Compound; Space group; Case; Functional; Result
CoAuIn3; P3m1; (11-20) surface, 6.7 Å film; r2SCAN meta-GGA; work function 4.38 eV
Mg2GaPN4; Pmn21; -; r²SCAN+D3(BJ)-ATM; mean electron mass 0.32 m_e
Hf2S; P63/mmc; Cd substituting for Hf, 1 in 16; SG4; substitution energy 1.39 eV
VTaNbC3; I4mm; (110) face, 8.7 Å thin film; r2SCAN meta-GGA; "mean distance to the nearest neighbour 2.072 Å; distance between the film's outermost nuclei 6.686 Å; shortest distance between two atoms 1.945 Å"